DFT results

Within PBEsol+SOC, a two-dimensional structure of GeSeTe (strained +0.5% along both in-plane axes) (remark: doubtful) is found to have an electron work function of 5.15 eV.